Calculated properties

With rev-vdW-DF2//r²SCAN+rVV10, we obtain for the reaction Ga(CH3)3(g) + H* → Ga(CH3)2* + CH4(g) (exchange with a surface group; the two bonds swap partners) at a surface Si atom on H-covered Si(111) (1.15 nm² cell) (remark: not checked against measurements) an activation energy from the adsorbed state of 1.11 eV, a saddle-point energy relative to the separated reactants of 0.74 eV, a reverse barrier from the adsorbed products of 1.77 eV and an effective energy barrier including the desorption step (largest climb from any state to any later state) of 1.11 eV.
With r²SCAN+rVV10, we obtain for the reaction Zn-O-H* + ZnEt2 → Zn-O-ZnEt* + C2H6 (next cycle's ligand exchange; following O-H* + ZnMe2 → O-ZnMe* + CH4 and then O-ZnMe* + H2O → O-Zn(OH)* + CH4; the grafted Zn is bonded to one O and one OH of the surface) on α-cristobalite SiO2(101) surface with 4.9 single silanol groups/nm² (computational cell spanning 1.63 nm^2) (remark: this method missed its lab check on barriers; a barrierless path may exist; the reference surface relaxed to a lower form) an activation energy from the adsorbed state of 1.12 eV, a relative energy of the TS (separated reactants = 0) of 0.36 eV, a reverse barrier from the adsorbed products of 1.59 eV and an overall E_a (max. rise from any state to a later state, incl. desorption) of 1.12 eV.
Calculations on the etch step (*Ge)2(*GeH)Ge(SH) + HF(g) → (*Ge)2(*GeH)GeF + H2S(g) (HF replacing SH) on (100) face of germanium in the 2×1 reconstruction, with each dimer passivated by one SH and one H and SH confined to one side of the row (the Ge whose 2.27 Å bond is severed, initially bonded to S (2.27 Å) and Ge (2.45, 2.46, 2.51 Å), simulation cell of 1.28 nm²) with RPBE//r²SCAN+rVV10 (remark: r2SCAN+rVV10 missed its lab check on barriers) yield an activation energy from the adsorbed state of 1.20 eV, a relative TS energy (separated reactants = 0) of 1.03 eV and a reverse barrier from the adsorbed products of 0.73 eV.